DFT results

* short-circuited Ir(111)/Hf0.5Zr0.5O2(111)/Ir(111) capacitor with the film in the ferroelectric Pca2_1 phase, 6 cation planes thick, ordered alloy, fcc Ir strained to fit the film, abrupt single-domain model, polarization counted from cubic fluorite, with 1/2 O removed and 1/2 N added for each outermost cation at its top interface, polarized toward the top interface, at the interface that the polarization points toward: r²SCAN+rVV10 (remark: not checked against measurements) interfacial Zr–Ir contact density (Zr in the film, Ir in the electrode) 17.7 per nm², length of the shortest contact between zirconium in the film and iridium in the electrode 2.71 angstrom, average Zr(film)–Ir(electrode) contact distance 3.33 angstrom, interfacial Hf–Ir contact density (Hf in the film, Ir in the electrode) 17.7 per nm², length of the shortest contact between hafnium in the film and iridium in the electrode 2.77 angstrom, average Hf(film)–Ir(electrode) contact distance 3.21 angstrom
* ferroelectric o-phase (Pca21) Hf0.5Zr0.5O2 (001) layer between two grounded O-terminated IrO2 (100) contacts, 8 cation planes thick, ordered alloy, rutile IrO2 strained to fit the film, abrupt single-domain model, polarization counted from cubic fluorite, with 1/2 O removed and 1/2 F added for each outermost cation at its top interface, polarized away from the top interface, at the interface that the polarization points away from: r²SCAN+rVV10 (remark: not checked against measurements; the film reconstructed here) interfacial Zr–Ir contact density (Zr in the film, Ir in the electrode) 5.0 per nm², length of the shortest contact between zirconium in the film and iridium in the electrode 2.83 angstrom, average Zr(film)–Ir(electrode) contact distance 3.22 angstrom, interfacial Hf–Ir contact density (Hf in the film, Ir in the electrode) 6.3 per nm², length of the shortest contact between hafnium in the film and iridium in the electrode 3.07 angstrom, average Hf(film)–Ir(electrode) contact distance 3.26 angstrom